- bare NiSi(010), in the setting Pnma, whose b is the shortest axis, surface Si atom (bonded to 4 Ni and Si, and to Pt of the adsorbate; 0.3 Å above the adsorbate-free surface's top heavy atom) beside reacted Pt(MeCp)Me3 (split into C8H13Pt (on Si) and CH3 (on Si)), coverage 0.89 per nm²: r2SCAN+rVV10 (remark: the thin slab distorts; the surface is metastable, as it has a lower form; other products may be lower) smallest bond length d(Si–Ni) 2.32 Å, largest bond length d(Si–Ni) 2.55 Å, r(Si-Si) 2.56 Å, Si–Pt bond length to the adsorbate 2.37 Å
- SiHCl3 + SiH4 → SiH3SiCl3 + H2 (silylation, gas phase): transition-state theory with Eckart tunneling on PBE0-D3(BJ)//ωB97X-D3(BJ) (remark: not checked against measurements) log10 of the high-pressure-limit rate constant (cm³ molecule⁻¹ s⁻¹) at 100 °C -49.3, log10 of the high-pressure-limit rate constant (cm³ molecule⁻¹ s⁻¹) at 200 °C -41.8, log10 of the high-pressure-limit rate constant (cm³ molecule⁻¹ s⁻¹) at 300 °C -36.8, log10 of the high-pressure-limit rate constant (cm³ molecule⁻¹ s⁻¹) at 400 °C -33.3
- N2 on the Si-terminated (110) surface of Mo5Si3: detailed balance with unit sticking on optB88-vdW//rev-vdW-DF2 (remark: the same calculation in rev-vdW-DF2 missed its lab check on binding energies) log10(kd/s⁻¹) for desorption at 200 °C 10.8, log10(kd/s⁻¹) for desorption at 300 °C 11.6, log10(kd/s⁻¹) for desorption at 400 °C 12.1
- wurtzite GaN in P63mc, interstitial Ti, charge +3, spin 1/2, about Cs symmetry, nucleus: Ga with 4 N at 1.93 to 2.10 Å, 6.31 Å from the atom with the most spin: HSE06 e²qQ/h for ⁶⁹Ga 35.2 MHz, asymmetry of the EFG tensor 0.05, integrated spin magnetization in the atom's Voronoi volume 0.001 electrons, integrated p spin density inside the atomic PAW sphere 0.001 electrons
- scission of N(CH3)3* into CH3N(CH2)CH3* and H* on the (100) face of the δ phase of Ni2Si terminated by Ni (axes b < a < c): RPBE//rev-vdW-DF2 (remark: not checked against measurements) reaction energy with each species adsorbed separately 0.60 eV
- intermetallic CuAl in C2/m, no. 12, silicon incorporated on the aluminum sublattice, Al 4i site having Cu as its 1NN at 2.43 Å, cell setting with β = 125°: LAK + defect scattering theory (remark: not checked against measurements) Tr(Δρ0)/(3c) (c → 0) 2.06 μΩ cm per at.%
- the reaction Mo(C6H6)2* → Mo(C6H6)* + C6H6* on Mo(110) precovered with 11.4 H per nm², 1.75 nm² cell: harmonic transition-state theory on r2SCAN+rVV10//rev-vdW-DF2 (remark: the same calculation in rev-vdW-DF2 missed its lab check on clean surfaces' barriers; any barrier to entering the layer is left out; DFT didn't follow the whole path; may be too fast, as any rise to the separated fragments isn't counted) log10 of the reactive sticking probability at 300 °C, assuming no blocking by the layer 0.0
- bare copper(111), reaction HfCp(NMe2)3 → C11H22HfN3* + H* (by C-H scission; HfCp(NMe2)3 = (cyclopentadienyl)tris(dimethylamido)hafnium) at a full inhibitor layer of 1,2,4-triazole (bound by triazole → C2H2N3* + ½ H2; 5.4 per nm²), surface cell area 1.48 nm², p = 10 Pa: transition-state theory on rev-vdW-DF2//r2SCAN+rVV10 (remark: not checked against measurements; an unconfirmed saddle; assumes that the H is carried off; the inhibitors move aside, over an unknown barrier; with estimated vibrations) log10 of the net rate per site in s⁻¹ at 150 °C, ignoring competing reactions -4.2, log10 of the net rate per site in s⁻¹ at 250 °C, ignoring competing reactions -3.8, log10 of the net rate per site in s⁻¹ at 350 °C, ignoring competing reactions -3.6
- bare C54-TiSi2(001), reaction C3H9Si* + H2 → C3H10Si + H* at a full inhibitor layer of (dimethylamino)trimethylsilane (bound by SiMe3(NMe2) → SiC3H9* + C2H6N*; 1.3 per nm²), 1.57 nm² cell: r2SCAN+rVV10 (remark: this method missed its lab check on layers' densities and losses; a higher saddle may lie on the way; the slab has a lower form) energy of the transition state with respect to the separated reactants 0.23 eV
- wurtzite AlN with Ca on 16.7% of the cation sites and V on 8.33% of the cation sites, stress-free, one quasi-random Al36Ca8V4N48 cell, lowest unconstrained path found for polarization reversal in 48 formula units: r2SCAN+rVV10 volume per cation site at the transition state 23.18 Å³, c/a ratio in the transition-state geometry 1.583, computed Eg (at the transition state) 0.80 eV
- Ag(111) slab, initially bare, with Cl surface coverage of 4.6 atoms per square nanometre, 0.86 nm² surface cell: r2SCAN+rVV10 (remark: from a provisional projection) avg. ICOHP (Ag–Ag back bonds, intact), before modification, surface Ag binding 1 added Cl -0.62 eV, avg. ICOHP (Ag–Ag back bonds, intact), after modification, surface Ag bound to 1 added Cl -0.59 eV
- Pt(111) + 5.6 Cl nm⁻² (terrace), etch step *PtCl2 + *Cl → PtCl3(g) (the Pt is an adatom, and takes Cl from the terrace), 1.07 nm² surface cell: r2SCAN+rVV10 (remark: not checked against measurements; its electronic state is in doubt) activation barrier 0.49 eV, activation energy of the reverse reaction, measured from the adsorbed products 0.51 eV
- α-PbO2-type TiO2 with 1 Ca substituted for Ti and 1 O vacancy per 8 formula units, lowest-energy configuration found, zero stress: r2SCAN+rVV10 (remark: this method missed its lab check; the α-PbO2-type cell is partly reconstructed; these methods wrongly put other TiO2 phases below rutile; the α-PbO2-type cell's phonons weren't tested) energy with the rutile phase taken as zero -88.9 meV per formula unit
- gas-phase reaction InH3(NH2Me) → InH3 + MeNH2: a collision-limit estimate on ωB97M(2)//PBE0-D3(BJ) (remark: not checked against measurements) log10 of the upper limit to the high-pressure-limit rate constant (s⁻¹) at 200 °C 7.3, log10 of the upper limit to the high-pressure-limit rate constant (s⁻¹) at 300 °C 8.9, log10 of the upper limit to the high-pressure-limit rate constant (s⁻¹) at 400 °C 10.0
- methylated amorphous SiO2 with 2.8 × 10¹⁴ Si-CH3/cm² and 1.4 × 10¹⁴ OH/cm² (SiOCH model), reaction OctPO3H2 → C8H18O3P* + H* (by O-H scission, opening one of the surface's Si-O bonds; OctPO3H2 = octylphosphonic acid), 2.90 nm² supercell: r2SCAN+rVV10 (remark: one patch of a glass that a learned potential made; the slab may have a lower form) Bader net atomic charge of the reacting Si at the saddle point 3.22 e, Bader net atomic charge of the reacting H at the saddle point 0.66 e
- reaction Te(NH2)2(g) → Te(NH2)(g) + NH2(g): r2SCAN-D4//ωB97X-D3(BJ) (remark: not checked against measurements) dissociation energy at 0 K 2.13 eV